DFT results

one-shot HSE06 on r2SCAN+rVV10 orbitals and geometries gives a polar o-phase (Pca21) HfO2 (111) film with 5 layers of metal ions and vacuum on both sides (polar axis c, with 3 HCl taken up on each face per 45 Å² cell) (remark: not checked against measurements; sensitive to the arrangement of H; the k-mesh can miss a band edge) an ionization potential of the positively poled surface of 6.87 eV, an ionization energy (IE) at the face with negative polarization charge of 8.56 eV, an E_ea (positively polarised face) of 2.89 eV, a P− surface electron affinity of 4.59 eV and a calculated energy band gap (counting any surface states) of 3.98 eV.
HSE06 on r2SCAN+rVV10 geometries gives a slab model of the tetragonal ZrO2 (110) surface (P42/nmc, free-standing, 6 cation layers) (indexed on a 3.6 × 3.6 × 5.2 Å cell, with 2 NH3 taken up on each face per 26 Å² cell) (remark: this method missed its lab check; it may have no barrier to the lower form; sensitive to the arrangement of H; only metastable; the k-mesh can miss a band edge) an IP (bulk VBM, average of both sides) of 6.16 eV.
r2SCAN+rVV10 predicts that a polar o-phase (Pca21) Hf0.5Zr0.5O2 (010) film with 6 layers of metal ions and vacuum on both sides (polar axis c, Hf and Zr in alternate planes, at +3% biaxial strain, bare) (remark: not checked against measurements; the k-mesh can miss a band edge) has an ionization energy averaged over both surfaces of 7.42 eV, an average electron affinity (EA) of the top and bottom surfaces of 3.44 eV and a calculated energy band gap (counting any surface states) of 3.98 eV.